Computed values

Within r2SCAN+rVV10, the reaction CCTBA → CO* + C11H10Co2O5* (dissociative adsorption) on clean (-111) facet of monoclinic HfO<sub>2</sub> (1.31 nm² simulation cell) is found to have a q<sub>Bader</sub> of the reacting Hf atom at the TS of 2.68 e, a q<sub>Bader</sub> of the reacting O atom at the TS of -1.36 e, a q<sub>Bader</sub> of the reacting Co atom at the TS of 0.83 e and a q<sub>Bader</sub> of the reacting C atom at the TS of 0.83 e.